First-principles data

Ga2InLa3N6 (space group #9) by r2SCAN+rVV10 → average volume per atom 15.0 A^3/atom
CaCdBe(SeO4)F4 (space group I-4m2) by r2SCAN+U, scaled to measurement → E_em(Mn²⁺) from r²SCAN+U 2.64 eV
Cu2Nb3O10 (space group #14) by r²SCAN → magnetization M 0.20 Bohr magnetons per atom
Cu3VSe4 (space group P-43m) by r²SCAN → ΔE_f -0.58 eV per atom
Cu2KSe4Si (space group #121) by r2SCAN+rVV10 → mass density 4.72 g/cc, energy relative to competing phases 75 meV/atom, E_coh per atom 3.65 eV per atom, density of states at the Fermi level 0.48 per eV per atom
InAsO4 (space group Pbcn) by r2SCAN+rVV10 → average volume per atom 10.9 A^3/atom
CsGa2Ta8Te8 (space group #83) by r²SCAN → magnetization M 0.00 Bohr magnetons per atom
defect chalcopyrite Al2HgS4 (1 0 0), slab: large by the study of adsorption in HSE06 (starting from r2SCAN+rVV10's structures) → CO adsorption energy (HSE06) -0.60 eV
S4Sc2Sr (space group #63) by r2SCAN+rVV10 → ΔE_f -2.31 eV per atom
Ge3NiPr (space group #107) by LDA → mass density 7.85 g/cc, density of states at the Fermi level 0.22 per eV per atom
manganese(II) chloride (space group #164), scheme: MBD-FI, parts: layers by HSE06+MBD-FI (on r2SCAN+rVV10's structures) → exfoliation energy at the HSE06+MBD-FI level 9.1 meV Å⁻²
As2Ca15Mg6S12Sb4 (10-10) (space group #143) by r2SCAN+rVV10 (remark: perhaps lowered by a distortion) → surface formation energy 0.79 J/m2
Ga2O5Si (1 0 0) (space group #58) by the study of adsorption in HSE06 (starting from r2SCAN's structures) → ΔE_H* (HSE06) -0.69 eV
Co16Fe10Ga13NbNi8 (0 0 1) (space group #25) by r²SCAN → non-dissociative NH3 adsorption energy with the r2SCAN functional -1.29 eV
iridium(III) oxide (space group #167) by HSE06 → magnetization M 0.00 Bohr magnetons per atom
CPt2W2 (01-11) (space group #164) by r²SCAN → surface formation energy 1.55 J/m2
Zn2SnSiN4 (space group Pc) by HSE06 → theoretical lowest direct bandgap 3.03 eV, theoretical E_g (with SOC) 2.93 eV, mass density 5.87 g/cc, energy relative to competing phases 24 meV/atom
CsBa3O(N3)2F3 (space group C2/m) by r2SCAN+rVV10 → mass density 4.29 g/cc, energy relative to competing phases 21 meV/atom, E_coh per atom 4.88 eV per atom
MnMo2Ti2 (space group #166) by r²SCAN → ΔE_f -0.09 eV per atom
W4ReSi10 (space group I4/m) by r²SCAN → mass density 9.99 g/cc, energy relative to competing phases 28 meV/atom, E_coh per atom 6.04 eV per atom, density of states at the Fermi level 0.24 per eV per atom
AlF6In2Na (space group #225) by r²SCAN → magnetization M 0.00 Bohr magnetons per atom
Cd6Sb2Te4Zn (space group #5) by r2SCAN+rVV10 → average volume per atom 32.3 A^3/atom
LaCeN2 (space group R-3m) by r²SCAN → G-modulus 74 GPa, Young modulus 185 GPa
CaGd2O4 (space group #227) by r2SCAN (on a learned potential's structures, which DFT didn't relax again where its forces were small, with any size correction from that potential's own relaxations) → hydrogen interstitial migration energy along the most favorable pathway 0.55 eV